Simulation summary

surface reaction NH3_ads → NH2_ads + H_ads on Mo(110) with 2.7 × 10¹⁴ cm⁻² of preadsorbed N(CH3)2, slab cell with a surface area of 1.12 nm² | RPBE//rev-vdW-DF2 (remark: not checked against measurements) | reaction energy (each species adsorbed separately): -0.99 eV
the gas-phase dissociation GeMe3(O2CH) → GeMe3 + O2CH | PBE0-D3(BJ)//ωB97X-D3(BJ) (remark: not checked against measurements) | bond dissociation energy at 0 K: 4.37 eV
amorphous In-Ga-Zn-O (In:Ga:Zn = 4:1:1), O atom (bonded to 2 In and 2 Zn; 3.45 Å from the defect) at interstitial H (charge +1; as a hydroxyl; nearest metals In at 2.6 Å, Zn at 2.6 Å, In at 2.7 Å, In at 2.8 Å and Ga at 3.2 Å) | LAK on r²SCAN geometries (remark: such values missed their lab check; a learned potential made the glass) | quadrupole coupling C_Q of ¹⁷O: 1.86 MHz
dissociation of adsorbed HCO into adsorbed CO and H on the N/Ti-terminated TiN(100) surface | RPBE//rev-vdW-DF2 | activation barrier from the adsorbed reactant: 0.34 eV